Q: What does PBEsol give for a film with its surfaces parallel to the (001) planes of Rh₂Ni₃ (thickness ≈ 13 Å, indexed as {110} in the underlying cubic cell, Cu substituted for the outermost Ni)?
A: The D(E) averaged from about 0.2 eV below to about 0.2 eV above EF is 1.567 states/eV per atom, the spin polarization near EF is -2.94 % and the maximum site-projected spin moment is 0.602 μB.

Task: estimate the PBEsol result for a Sc₃Ru₂Al(110) slab (P4/mmm, No. 123) (thickness t = 6.9 Å).
Answer: surface energy γ 1.92 J/m^2

Task: estimate the r2SCAN result for a BaSbAs(010) slab (P2₁/m, No. 11) (thickness t = 10.7 Å).
Answer: E_vac − EF 3.26 eV

Q: What does r2SCAN+SOC give for a Sn atom occupying a Si lattice site (Sn_Si) in Zr₂Si (I4/mcm, No. 140) (1 of 8 replaced)?
A: The D(E) averaged from about 0.4 eV below to about 0.4 eV above EF is 0.533 states/eV per atom.

Q: What does HSE06 give for a neutral Sn vacancy in ScPtNiSn (F-43m) (32-atom cell, from the pure elements) (remark: doubtful: it includes the strain energy of another functional's geometry)?
A: The formation energy is 3.04 eV.

Task: estimate the LDA result for a Sc atom occupying a Zr lattice site (Sc_Zr) (site 1 of 2) in Zr₄C₂SbS (P6̄m2, No. 187) (1 of 16 replaced) (remark: doubtful: it includes the strain energy of another functional's geometry).
Answer: substitutional energy -0.01 eV

Task: estimate the DSH result for a P atom occupying a Te lattice site (P_Te) (next to 6 Ca) in SrCa₂Te₃ (P3̄m1, No. 164) (8.33% P doping) (remark: doubtful: differences from other cells or methods may come from unequal k-meshes, smearings or other settings).
Answer: maximum site-projected spin moment 0.269 μB

Task: estimate the SCAN+rVV10 result for an As atom occupying a N lattice site (As_N) in Sc₃GeN₂ (P6₃/mmc, No. 194) (1 of 12 replaced).
Answer: D(E) averaged from about 0.4 eV below to about 0.4 eV above EF 0.202 states/eV per atom

Q: What does r2SCAN give for a (010) film of Cs4PtO4 (about 13 Å thick (on the ordered crystal's own axes), with S for the outermost O)?
A: The E_vac − E_VBM is 3.70 eV.

Task: estimate the PBEsol+SOC result for UAu2 (P6/mmm) (remark: not the ground state).
Answer: net magnetization 0.66 Bohr magnetons per atom

Task: estimate the MGGAC result for B₄As₃P (P4̄3m, No. 215).
Answer: reciprocal of the direction-averaged inverse hole effective mass 0.257 m_0 and optical transition energy (median) 6.625 eV

Q: What does HSEsol give for NbSn₃S₈ (P2/m, No. 10)?
A: The theoretical band gap is 0.00 eV.

Task: estimate the PBEsol result for a neutral Cl vacancy (V_Cl) (next to 1 Yb) in Cs₂YbCl₄ (I4/mmm, No. 139) (periodic cell with 35 atoms).
Answer: cell spin magnetic moment 1 μB and maximum site-projected spin moment 0.026 μB

Q: What does SevenNet-0 (machine-learned potential) give for SrCuAlN (P4/nmm, No. 129) (remark: doubtful: it relaxed to a cell whose proportions differ from the given one's by over 8%)?
A: The volume is 17.6 Å³/atom.

Task: estimate the TASK result for the neutral Ca self-interstitial (Caᵢ) in ordered Sr₀.₅Ca₀.₅O (P4/mmm, No. 123) (periodic cell with 32 atoms) (remark: doubtful).
Answer: cell spin magnetic moment 0.148 μB and maximum site-projected spin moment 0.122 μB

Q: What does HISS give for a FeCoSi(010) slab (Pnma, No. 62) (thickness t = 3.7 Å)?
A: The net magnetization is 1.60 Bohr magnetons per atom.